compound & case & theory & remark & log10 of the relative uptake rate on W(110) versus SiO2 at 150 °C & log10 of the relative uptake rate on W(110) versus SiO2 at 250 °C & log10 of the relative uptake rate on W(110) versus SiO2 at 350 °C \\
\hline
bare W(110) versus amorphous SiO2 with 4.1 OH per nm² & initial uptake of bis(2,4-dimethylpentadienyl)ruthenium with no inhibitor, precursor at 10 Pa & transition-state theory on r2SCAN+rVV10 (no better than guessing on published processes) & this method missed its lab check on sticking probabilities; first steps on ideal surfaces, not a film's selectivity; one patch of a glass that a learned potential made; the slab has a lower form; this approach missed its lab check on selectivity; uptake on SiO2 is rough; uptake on W(110) may be too high & 9.6 & 7.8 & 7.3 \\